Computed values

When hexagonal K3P [#194] (+1.2% biaxial strain in the (0001) plane) is calculated with TPSS, the theoretical smallest direct gap is 0.383 eV.